{"compound": "α-aluminum oxide", "system": "oxygen–carbon defect pair (O_i–C_Al), spin-1/2 center with charge +2 and roughly C1 symmetry", "method": "DD-PBE0 on HSE06 geometries", "spin population summed over all Al atoms [electrons]": -0.01, "spin population summed over all C atoms [electrons]": 0.00, "spin population summed over all O atoms [electrons]": 1.01}